First-principles data

* BaY2O4 [#62]: DD-r²SCANH with spin-orbit coupling calculated band gap 5.93 eV
* 1T-TaSe2: r²SCAN+D4 calculated band gap 0.00 eV; vs lab value: TaSe2 (phase not stated): band gap 0 eV (a metal, no gap)